| formula | symmetry | system | theory | remark | result |
|---|---|---|---|---|---|
| Pm-3m PrMg(100) on C2/m As2Te3(100) | - | - | r2SCAN+rVV10 with HSE06 band edges | this method failed a lab check: a barrier's change between two metals on one substrate; 4f levels left out | ΦBn 0.499 eV; ΦBp 0.166 eV |
| PdSi(111) [Pnma]/KTaO3(110) [Pm-3m] | - | - | r2SCAN+rVV10 | - | shortest interatomic distance across the interface 1.67 Å; interface dipole 0.906 eV |
| NaMgZnAlS4 | I-4, no. 82 | - | PBE0 | - | calculated Eg 4.77 eV |
| monolayer MoTe2 on 1T-TaS2 | - | - | r2SCAN+rVV10 | - | ideal work of separation (unrelaxed) 0.319 J/m^2; interlayer distance 3.47 Å; contact work function 5.19 eV; vacuum-level shift ΔE_vac upon sheet adsorption -0.322 eV |
| TlPbBiMg3In2O12 | R3, no. 146 | carriers: electrons | HSE06 | - | smallest principal electron effective mass (HSE06) 0.29 m₀; HSE06 electron effective mass along the heaviest direction 0.30 m₀; assured electron density-of-states effective mass (HSE06) 0.28 m₀; HSE06 Fermi surface complexity factor for electrons 1; assured HSE06 conduction-band complexity factor 1; HSE06 minimum direct CB1–CB2 splitting near the CBM 1.87 eV |
| In(101) [I4/mmm]/SrTiO3(100) [Pm-3m] | - | - | r2SCAN+rVV10 | - | shortest interatomic distance across the interface 2.34 Å; interface dipole 2.34 eV |
| LiI(100) [Fm-3m]/CdS(10-10) [P6_3mc] | - | - | r2SCAN+rVV10 with HSE06 band edges | - | ΔEv (film relative to the substrate) 0.0406 eV; ΔEc (film relative to the substrate) 2.81 eV |
| Hf2Ta2C3 | R-3m, no. 166 | - | r2SCAN | - | D_calc 13.73 g/cc; E_compound − E_competing phases 3 meV/atom; cohesive energy 8.27 eV atom⁻¹; DOS at the Fermi level 0.22 per eV per atom |
| Fm-3m NaBr(100) on P21/m ZrSe3(001) | - | - | r2SCAN+rVV10 | - | work of separation 0.213 J/m^2; shortest interatomic distance across the interface 3.48 Å; interface dipole 0.0726 eV |
| Fm-3m NaF(100) on Pnnm CaBr2(010) | - | - | r2SCAN+rVV10 with HSE06 band edges | - | ΔEv (film relative to the substrate) -3.10 eV; ΔEc (film relative to the substrate) -0.149 eV |
| Mg3Sb2(0001) [P-3m1]/InSb(111)B [F-43m], fit 2 | - | - | r2SCAN+rVV10 | - | work of separation 0.994 J/m^2; shortest interatomic distance across the interface 2.75 Å; interface dipole -0.563 eV |
| ScSb(100) [Fm-3m] on top of SrS(100) [Fm-3m], fit 2 | - | - | r2SCAN+rVV10 with HSE06 band edges | this method failed a lab check: a barrier's change between two metals on one substrate | ΦBn 1.63 eV; ΦBp 1.79 eV |
| Cmcm SrSn(111) on Fm-3m NaF(100) | - | - | r2SCAN+rVV10 | - | shortest interatomic distance across the interface 2.46 Å; interface dipole 1.44 eV |
| BaF2(111) [Fm-3m]/LaAlO3(110) [Pm-3m] | - | - | r2SCAN+rVV10 | - | work of separation 1.08 J/m^2; shortest interatomic distance across the interface 1.86 Å; interface dipole -1.85 eV |
| CaF2(111) [Fm-3m]/NaErS2(0001) [R-3m] | - | - | r2SCAN+rVV10 | - | work of separation 0.506 J/m^2; shortest interatomic distance across the interface 2.43 Å; interface dipole 1.04 eV |
| HfMoNiB2 | Imm2, no. 44 | - | r2SCAN | - | net magnetization 0.00 Bohr magnetons per atom |
| Hf-ended orthorhombic perovskite-structured SrHfO3(010) covered by Ta(110) | - | - | r2SCAN+rVV10 | - | interfacial distance 2.23 Å |
| P63/mmc Zn(0001) on Fm-3m SrO(100) | - | - | r2SCAN+rVV10 | - | shortest interatomic distance across the interface 2.03 Å; interface dipole 2.10 eV |
| YBiHf2O8 | P1 | - | r2SCAN | - | D_calc 8.77 g/cc; E_compound − E_competing phases 35 meV/atom; cohesive energy 6.46 eV atom⁻¹ |
| NaBr(110) [Fm-3m]/Li2Se(110) [Fm-3m] | - | - | r2SCAN+rVV10 with HSE06 band edges | - | ΔEv (film relative to the substrate) -1.94 eV; ΔEc (film relative to the substrate) -0.282 eV |
| junction between In0.25Ga0.75As0.1875Sb0.8125 and Al0.75In0.25As, strained to In0.625Al0.375As (001) | - | - | HSE06 with spin–orbit coupling | - | ΔEc (second layer relative to the first layer) 0.244 eV; ΔEv (first layer relative to the second layer) 1.03 eV; calculated band gap of the first layer 0.405 eV; calculated band gap of the second layer 1.68 eV |
| bixbyite-structured Y2O3(110) covered by Rh(001) | - | - | r2SCAN+rVV10 with HSE06 band edges | - | ΦBn 2.59 eV |
| ZrTe | I41md | (107) surface | r2SCAN | - | surface energy γ 1.17 J/m^2 |
| Fm-3m MgO(100) on 4H SiC(10-10) | - | - | r2SCAN+rVV10 with HSE06 band edges | - | ΔEv (film relative to the substrate) -1.83 eV; ΔEc (film relative to the substrate) 1.72 eV |
| Pd3B(010) [Pnma] on top of AlGaN2(010) [Pmc2_1] [wurtzite (10-10)], fit 4 | - | - | r2SCAN+rVV10 with HSE06 band edges | this method failed a lab check: a barrier's change between two metals on one substrate | ΦBn 2.46 eV; ΦBp 1.93 eV |
| junction between Pb0.5Ca0.5TiO3 and NaSbO3, strained to LaAlO3 (001) | - | - | a dielectric-dependent hybrid with spin–orbit coupling | this method failed a lab check: barrier for electrons | ΔEc (second layer relative to the first layer) -0.655 eV |
| MgZr3O (111) surface | Pm-3m, no. 221 | - | r2SCAN | - | vacuum work function 4.15 eV |
| Fm-3m SrS(100) on Fm-3m GeTe(100) | - | - | r2SCAN+rVV10 | - | work of separation 0.589 J/m^2; shortest interatomic distance across the interface 3.08 Å; interface dipole -1.32 eV |
| Fm-3m LiI(100) on Pca21 PtGeSe(010) | - | - | r2SCAN+rVV10 with HSE06 band edges | - | ΔEv (film relative to the substrate) -1.18 eV; ΔEc (film relative to the substrate) 2.89 eV |
| La2Ru2Si2O | P-4m2, no. 115 | - | PBEsol | - | atomic volume 18.8 A^3/atom |
| Ca4BiSb3 | P3m1, no. 156 | - | r2SCAN, for its lowest face | - | specific surface energy 0.56 J/m^2 |
| In(001) [I4/mmm] on top of AlGaN2(100) [Pmc2_1] [wurtzite (11-20)], fit 2 | - | - | r2SCAN+rVV10 with HSE06 band edges | this method failed a lab check: a barrier's change between two metals on one substrate | ΦBn 1.76 eV; ΦBp 2.63 eV |